Simulation summary

## YCu4Fe3O12 (Im-3, cubic)
DFT-r2SCAN results
largest site-resolved magnetic moment: 2.90 μ_B
saturation magnetisation μ_0M_s: 0.44 T
abs(P(E_F)): 49 %
FM stabilisation energy against the most favourable competing order: 22 meV per magnetic atom